We ran PBE+D3(BJ) on an isolated sheet of MgCdCl4 in #12 (2 layers) and found that its energy of cleavage is 0.20 J/m2.